First-principles data

| Formula | Space group | Case | Functional | net spin moment [μ_B/atom] |
|---|---|---|---|---|
| NdCsS2 | R-3m | - | r2SCAN+SOC | 0.75 |
| TiMn2CdO6 | R3 | on the lattice of CdMn2SnO6 | OFR2 | 0.80 |